Computed values

Cd<sub>2</sub>PbK<sub>2</sub>Te<sub>4</sub> [C2/m] (-1% [100] uniaxial strain) was studied in GGA-PBEsol, where its uniaxial stress, positive in tension equals -0.405 GPa.